{"compound": "Na3Li2CrO4 (sodium lithium chromium oxide)", "space_group": "Pmn21", "method": "DFT (r2SCAN)", "net magnetization [Bohr magnetons per atom]": 0.30}